When La<sub>2</sub>HfSe<sub>5</sub> (Pnma, no. 62) is calculated with r2SCAN, the electron effective mass along [010] is 0.70 mₑ, the electron effective mass m<sub>e</sub>* along the c direction is 0.77 mₑ and the electron effective mass m<sub>e</sub>* along the a direction is 0.93 mₑ.
When Ba2Ca2BiPO (I4mm) is calculated with r2SCAN+rVV10, the effective mass of electrons in the (001) plane is 0.16 mₑ and the electron effective mass m<sub>e</sub>* along the c direction is 1.4 mₑ.
We ran r2SCAN+rVV10 on K<sub>2</sub>LaCeTe<sub>4</sub> (P2/m, no. 10) and found that its electron effective mass along [010] is 12 mₑ and its electron effective mass m<sub>e</sub>* along the a direction is 29 mₑ.
We ran r2SCAN+U on SrZnNi2F8 (Cmmm) and found that its electron effective mass along [010] is 36 mₑ and its electron effective mass m<sub>e</sub>* along the a direction is 37 mₑ.
We ran r2SCAN+rVV10 on C7H7ClCuNO (P21/c) and found that its m<sub>e</sub>* at 3° from a is 6.3 mₑ, its electron effective mass along [010] is 22 mₑ and its electron m* at 3° relative to the a–b plane normal is 32 mₑ.
We ran r2SCAN+U on Ti3NbO8 (Cmc21) and found that its electron effective mass m<sub>e</sub>* along the c direction is 4.3 mₑ, its electron effective mass along [010] is 4.8 mₑ and its electron effective mass m<sub>e</sub>* along the a direction is 8.1 mₑ.
When skutterudite Co<sub>2</sub>Ge<sub>3</sub>Te<sub>3</sub> (R-3, no. 148) is calculated with r2SCAN, the effective mass of electrons in the (001) plane is 1.5 mₑ and the electron effective mass m<sub>e</sub>* along the c direction is 1.6 mₑ.
We ran r2SCAN on CuRhSe<sub>2</sub> (R-3m, no. 166) and found that its effective mass of electrons in the (001) plane is 0.32 mₑ and its electron effective mass m<sub>e</sub>* along the c direction is 0.26 mₑ.